First-principles data

| Crystal | Symmetry | Case | Theory | Result | experimental value |
|---|---|---|---|---|---|
| AlPt5 | P4/mmm | - | EAM (force field) | lowest q = 0 optical phonon frequency ν_opt (minus sign if imaginary) 45.83 cm^-1 | - |
| WAlO4 | C2/m | +4.5% shear strain between [100] and [010] | PET-MAD-S 1.6+D3(BJ) (machine-learned potential) | lowest q = 0 optical phonon frequency ν_opt (minus sign if imaginary) 158.7 cm^-1 | - |
| InBa5 | P4/mmm | - | GGA-PBEsol | lowest q = 0 optical phonon frequency ν_opt (minus sign if imaginary) 24.14 cm^-1 | - |
| ScZnS2 | R-3m | - | PET-OMAD-S (machine-learned potential) | lowest q = 0 optical phonon frequency ν_opt (minus sign if imaginary) 90.32 cm^-1 | - |
| AuRh2Zr | P4/mmm | lattice parameters set to ZrRh2Cu values | HSE12s | lowest q = 0 optical phonon frequency ν_opt (minus sign if imaginary) 139.4 cm^-1 | - |
| ordered Cd0.8Hg0.2Se0.2Te0.8 | I-4m2 | - | PET-OMAD-S (machine-learned potential) | lowest q = 0 optical phonon frequency ν_opt (minus sign if imaginary) 20.90 cm^-1 | - |
| hexagonal diamond Si | - | -3% (10-10) biaxial strain | GGA-PBEsol | lowest q = 0 optical phonon frequency ν_opt (minus sign if imaginary) 72.18 cm^-1; average lattice thermal conductivity at room temperature 94.63 W/m·K; basal-plane (⊥ c) lattice thermal conductivity at room temperature 99.66 W/m·K; lattice thermal conductivity κ_L along c at room temperature 84.57 W/m·K; mean κ_lat of the monoisotopic crystal at room temperature 99.43 W/m·K | unstrained Si (Fd-3m): thermal conductivity 156 W/(m K) (300 K, bulk), thermal conductivity 150 W/(m K) (bulk); unstrained Si (cubic, Fd-3m): thermal conductivity 1.56 W/(cm K), or 156 W/(m K) |
| Mg4RbPAs2 | P4/mmm | - | r2SCAN meta-GGA | lowest q = 0 optical phonon frequency ν_opt (minus sign if imaginary) 42.69 cm^-1; average lattice thermal conductivity at room temperature 2.264 W/m·K; basal-plane (⊥ c) lattice thermal conductivity at room temperature 3.048 W/m·K; lattice thermal conductivity κ_L along c at room temperature 0.695 W/m·K; mean κ_lat of the monoisotopic crystal at room temperature 2.313 W/m·K | - |
| hexagonal ZrO | P-62m | +3.6% shear strain between [0001] and [1-100] | r2SCAN meta-GGA | lowest q = 0 optical phonon frequency ν_opt (minus sign if imaginary) 188.5 cm^-1 | - |
| Al4CdSb4Se | R3m | - | SevenNet-l3i5 (machine-learned potential) | lowest q = 0 optical phonon frequency ν_opt (minus sign if imaginary) 28.30 cm^-1 | - |
| NiRuW2 | Pmm2 | - | SOGGA11 | lowest q = 0 optical phonon frequency ν_opt (minus sign if imaginary) 61.45 cm^-1 | - |
| hcp Al | - | ε = +1.6% along [0001], all other strain components zero | HSE06 hybrid DFT | lowest q = 0 optical phonon frequency ν_opt (minus sign if imaginary) 133.1 cm^-1 | - |